First-principles data

Within DFT (PBE), Ta3Zr2NbN3 (Cm, No. 8) (+1% (001) biaxial strain) is found to have a density of electronic states g(E) within roughly 0.2 eV on either side of the Fermi level of 0.341 states/eV per atom. Within WC, CoCuSbAs (P3m1, No. 156) is found to have a density of electronic states g(E) within roughly 0.2 eV on either side of the Fermi level of 0.662 states/eV per atom and a mean carrier speed at the Fermi energy of 4.504 10⁵ m/s. Within DFT (PBE), Ta2VC2Si (I4mm) is found to have a density of electronic states g(E) within roughly 0.2 eV on either side of the Fermi level of 0.390 states/eV per atom. B2 W0.5Mo0.5 was studied in MS2, where its density of electronic states g(E) within roughly 0.2 eV on either side of the Fermi level equals 0.488 states/eV per atom and its mean carrier speed at the Fermi energy equals 6.451 10⁵ m/s.